Compound  Space group  Theory  Fermi-level limit for hole doping, measured upward from the top of the valence band [eV]  n-type Fermi-level pinning position below the conduction band edge [eV]
Mg3GeS4  Cmmm  the study of doping limits (r2SCAN+rVV10, against HSE06's band edges)  -0.28  1.66